{"formula": "Sr2Pd4InSn", "sg": "P-3m1", "xc": "DFT (r2SCAN)", "interband contribution to ε2 at 3 eV": 5.8, "interband contribution to ε2 at 5 eV": 4.6}
{"formula": "tetragonal Nb2CrSi2", "sg": "P4/mbm, no. 127", "xc": "DFT (r2SCAN)", "interband contribution to ε2 at 3 eV": 17, "interband contribution to ε2 at 5 eV": 11}
{"formula": "HfAuAl2", "sg": "P4/mmm", "xc": "DFT (r2SCAN)", "interband contribution to ε2 at 3 eV": 16, "interband contribution to ε2 at 5 eV": 11}
{"formula": "hexagonal Ca2RhGa3", "sg": "P63/mmc, no. 194", "xc": "DFT (r2SCAN)", "interband contribution to ε2 at 3 eV": 10, "interband contribution to ε2 at 5 eV": 5.8}
{"formula": "trigonal HfZr3Bi2P2", "sg": "P3m1, no. 156", "xc": "DFT (r2SCAN)", "interband contribution to ε2 at 0.5 eV": 54, "interband contribution to ε2 at 0.75 eV": 44, "interband contribution to ε2 at 1 eV": 33, "interband contribution to ε2 at 1.25 eV": 27, "interband contribution to ε2 at 1.5 eV": 21, "interband contribution to ε2 at 2 eV": 17}
{"formula": "triclinic CuBrCl3", "sg": "P-1, no. 2", "xc": "r2SCAN+rVV10", "interband contribution to ε2 at 0.5 eV": 29, "interband contribution to ε2 at 0.75 eV": 18, "interband contribution to ε2 at 1 eV": 6.6, "interband contribution to ε2 at 1.25 eV": 7.7, "interband contribution to ε2 at 1.5 eV": 5.7, "interband contribution to ε2 at 2 eV": 3.9}
{"formula": "tetragonal ZrNbSi", "sg": "I4/mmm, no. 139", "xc": "DFT (r2SCAN)", "interband contribution to ε2 at 0.5 eV": 46, "interband contribution to ε2 at 0.75 eV": 36, "interband contribution to ε2 at 1 eV": 34, "interband contribution to ε2 at 1.25 eV": 31, "interband contribution to ε2 at 1.5 eV": 28, "interband contribution to ε2 at 2 eV": 25}
{"formula": "tetragonal Pt8Zn2As", "sg": "P4/mmm, no. 123", "xc": "DFT (r2SCAN)", "interband contribution to ε2 at 3 eV": 13, "interband contribution to ε2 at 5 eV": 6.1}
{"formula": "Sr2Ca2Zn3Si5", "sg": "P-6m2", "xc": "DFT (r2SCAN)", "interband contribution to ε2 at 0.5 eV": 8.4, "interband contribution to ε2 at 0.75 eV": 6.1, "interband contribution to ε2 at 1 eV": 10, "interband contribution to ε2 at 1.25 eV": 16, "interband contribution to ε2 at 1.5 eV": 14, "interband contribution to ε2 at 2 eV": 17}
{"formula": "orthorhombic Mg3Ag2Ga9", "sg": "Immm, no. 71", "xc": "DFT (r2SCAN)", "interband contribution to ε2 at 3 eV": 17, "interband contribution to ε2 at 5 eV": 3.1}
{"formula": "tetragonal Zr5Fe4Ir", "sg": "P4/mmm, no. 123", "xc": "DFT (r2SCAN)", "interband contribution to ε2 at 3 eV": 17, "interband contribution to ε2 at 5 eV": 13}
{"formula": "ZrTi3N4", "sg": "Cmmm", "xc": "DFT (r2SCAN)", "interband contribution to ε2 at 3 eV": 1.8, "interband contribution to ε2 at 5 eV": 6.8}
{"formula": "Pt5Al2Si", "sg": "Pbam", "xc": "DFT (r2SCAN)", "interband contribution to ε2 at 0.5 eV": 43, "interband contribution to ε2 at 0.75 eV": 34, "interband contribution to ε2 at 1 eV": 44, "interband contribution to ε2 at 1.25 eV": 36, "interband contribution to ε2 at 1.5 eV": 26, "interband contribution to ε2 at 2 eV": 15}
{"formula": "tetragonal NiS", "sg": "P42/mnm, no. 136", "xc": "DFT (r2SCAN)", "interband contribution to ε2 at 0.5 eV": 29, "interband contribution to ε2 at 0.75 eV": 35, "interband contribution to ε2 at 1 eV": 32, "interband contribution to ε2 at 1.25 eV": 34, "interband contribution to ε2 at 1.5 eV": 27, "interband contribution to ε2 at 2 eV": 12}
{"formula": "monoclinic BaPtBr5", "sg": "C2/c, no. 15", "xc": "r2SCAN+rVV10", "interband contribution to ε2 at 3 eV": 4.4, "interband contribution to ε2 at 5 eV": 3.8}
{"formula": "tetragonal Ru2HfGa", "sg": "P4/mmm, no. 123", "xc": "DFT (r2SCAN)", "interband contribution to ε2 at 3 eV": 15, "interband contribution to ε2 at 5 eV": 16}